Compound	System	Functional	Remark	Result
perovskite SrTiO3 with 1 Al for Ti and 1 Nb for Ti in 8 formula units	lowest arrangement found, stress-free, space group Pm, pseudocubic axes a ≤ b ≤ c	r2SCAN+rVV10	not checked against measurements; the cell is polar, so this may be a frozen ferroelectric's response; omits the quantum motion that keeps real SrTiO3 non-polar; includes local shifts around the defects	ionic polarization P_ion (nominal charges) 4.9 μC cm⁻²
clean (110) surface of GaAs	etch step (*AsF)(*F)GaF2 → the surface without it + GaF3(g) (GaF3 leaving; once the site has reacted with 3 F2), surface area of 1.35 nm² per cell	r2SCAN+rVV10	the saddle covers only part of the step	Ga-As separation at the saddle point (bond broken in the reaction) 2.93 Å; F-Ga separation at the saddle point (bond broken in the reaction) 2.04 Å; minimum possible magnitude of the TS imaginary frequency 60 cm⁻¹
pseudomorphic Rh on Ta(100)	2 monolayers	r2SCAN+rVV10	-	work function 4.70 eV; shortest adlayer–Ta(substrate) interatomic distance, first adlayer 2.70 Å; net Bader charge per atom of the first layer -0.65 e; magnitude of the Hirshfeld spin moment per top-layer atom 0.00 Bohr magnetons; d-band centre of the outermost atomic layer, referenced to the Fermi energy -1.62 eV
gas-phase dissociative ionization e⁻ + RuCp(SiH3)(CO)2 → Ru(SiH3)(CO)2 + Cp⁺ + 2 e⁻	-	r2SCAN-D4//ωB97X-D3(BJ)	not checked against measurements	0 K thermochemical threshold energy 12.69 eV